DFT results

When cubic holmium iridium silicide Ho8Ir7Si (Pm-3m) is calculated with r²SCAN, the mass density is 14.20 g cm⁻³, the decomposition energy (negative if stable) is 111 meV/atom and the electronic density of states at the Fermi level N(E_F) is 0.41 per eV per atom. We ran r2SCAN+U on Li4Mn2TiSnO8 (P4122) and found that its mass density is 4.45 g cm⁻³ and its decomposition energy (negative if stable) is 33 meV/atom. When trigonal beryllium titanium nitride Be2TiN2 (P-3m1) (no spin) is calculated with r²SCAN, the mass density is 4.11 g cm⁻³, the cohesive energy E_c is 5.60 eV/atom and the electronic density of states at the Fermi level N(E_F) is 0.215 per eV per atom. We ran r2SCAN+rVV10 on monoclinic KLiY2Ge2S6 (P21/m) and found that its mass density is 3.38 g cm⁻³, its decomposition energy (negative if stable) is 73 meV/atom and its cohesive energy E_c is 4.65 eV/atom. When Co2Pt3Ga (Immm) is calculated with r²SCAN, the mass density is 15.47 g cm⁻³, the cohesive energy E_c is 5.21 eV/atom and the electronic density of states at the Fermi level N(E_F) is 0.419 per eV per atom. We ran r²SCAN on orthorhombic Co2Ni3Zn2Ga2Ge2 (Immm) and found that its mass density is 8.43 g cm⁻³, its cohesive energy E_c is 3.81 eV/atom and its electronic density of states at the Fermi level N(E_F) is 0.269 per eV per atom. We ran r2SCAN+U on ilmenite-type CuVO3 (R-3) and found that its mass density is 5.47 g cm⁻³ and its decomposition energy (negative if stable) is 12 meV/atom. We ran r²SCAN on CsC6 (R-3m) and found that its mass density is 2.79 g cm⁻³, its decomposition energy (negative if stable) is 5 meV/atom, its cohesive energy E_c is 6.70 eV/atom and its electronic density of states at the Fermi level N(E_F) is 0.25 per eV per atom. When cubic barium lanthanum antimonide Ba2La2Sb3 (I213) is calculated with r2SCAN+rVV10, the mass density is 6.06 g cm⁻³, the decomposition energy (negative if stable) is 50 meV/atom, the cohesive energy E_c is 4.37 eV/atom and the electronic density of states at the Fermi level N(E_F) is 0.50 per eV per atom. When tetragonal SnPBr (P41) is calculated with r2SCAN+rVV10, the mass density is 4.30 g cm⁻³, the decomposition energy (negative if stable) is 66 meV/atom and the cohesive energy E_c is 3.21 eV/atom. When tetragonal rubidium calcium cadmium fluoride Rb2CaCdF6 (P4/nbm) is calculated with r²SCAN, the mass density is 4.20 g cm⁻³, the decomposition energy (negative if stable) is -1 meV/atom and the cohesive energy E_c is 4.21 eV/atom. We ran r²SCAN on cubic indium rhodium oxide In3RhO6 (Ia-3) and found that its mass density is 7.22 g cm⁻³, its decomposition energy (negative if stable) is 11 meV/atom and its cohesive energy E_c is 4.57 eV/atom. When orthorhombic tantalum vanadium boride TaVB2 (Pmc21) is calculated with r²SCAN, the mass density is 10.33 g cm⁻³, the decomposition energy (negative if stable) is 35 meV/atom, the cohesive energy E_c is 7.12 eV/atom and the electronic density of states at the Fermi level N(E_F) is 0.22 per eV per atom. When K3Na3LiAl3Ge2O12 (P1) is calculated with r²SCAN, the mass density is 3.08 g cm⁻³, the decomposition energy (negative if stable) is 54 meV/atom and the cohesive energy E_c is 4.85 eV/atom. When orthorhombic cesium tin fluoride Cs2SnF4 (Pmmn) is calculated with r²SCAN, the mass density is 3.94 g cm⁻³, the decomposition energy (negative if stable) is 36 meV/atom and the cohesive energy E_c is 3.90 eV/atom. When CoNiPt2 (P4/mmm) is calculated with r²SCAN, the mass density is 15.95 g cm⁻³, the decomposition energy (negative if stable) is 7 meV/atom, the cohesive energy E_c is 5.32 eV/atom and the electronic density of states at the Fermi level N(E_F) is 0.99 per eV per atom. When orthorhombic Nb3WIr2Pt6 intermetallic (Pmm2) is calculated with r²SCAN, the mass density is 18.05 g cm⁻³, the cohesive energy E_c is 6.93 eV/atom and the electronic density of states at the Fermi level N(E_F) is 0.526 per eV per atom. When tetragonal barium lanthanum aluminum nitride BaLa9Al2N8 (P4mm) is calculated with PBEsol, the mass density is 6.46 g cm⁻³, the decomposition energy (negative if stable) is 24 meV/atom and the electronic density of states at the Fermi level N(E_F) is 0.40 per eV per atom. We ran r²SCAN on tetragonal LiBa2Sr2AgSc2HfO8Te2 (I-4m2) and found that its mass density is 6.12 g cm⁻³, its decomposition energy (negative if stable) is 33 meV/atom and its cohesive energy E_c is 5.78 eV/atom. When RbTiTe2 (R-3m) is calculated with PBEsol, the mass density is 5.36 g cm⁻³, the decomposition energy (negative if stable) is 72 meV/atom and the electronic density of states at the Fermi level N(E_F) is 0.27 per eV per atom. When K7Li5Ba5Zn6GeF36 (Cm) is calculated with r²SCAN, the mass density is 4.41 g cm⁻³, the decomposition energy (negative if stable) is 33 meV/atom and the cohesive energy E_c is 4.33 eV/atom. We ran LDA on alpha-quartz GeO2 (P3121) and found that its mass density is 4.48 g cm⁻³ and its decomposition energy (negative if stable) is 143 meV/atom. Experimentally, it has a density of 4.25 g/cm³ (hexagonal, 298 K). When tetragonal strontium lanthanum aluminum oxide SrLa2Al3O9 (P4/mmm) is calculated with r²SCAN, the mass density is 6.00 g cm⁻³, the decomposition energy (negative if stable) is 27 meV/atom, the cohesive energy E_c is 6.43 eV/atom and the electronic density of states at the Fermi level N(E_F) is 0.36 per eV per atom. We ran r²SCAN on monoclinic lead zinc aluminum fluoride PbZnAlF7 (C2/c) and found that its mass density is 6.07 g cm⁻³, its decomposition energy (negative if stable) is 19 meV/atom and its cohesive energy E_c is 4.49 eV/atom.